Computed values

With r2SCAN+rVV10, we obtain for Mg2SBr2 (space group R-3m, No. 166) a distance to the next valence band of 0.00 eV.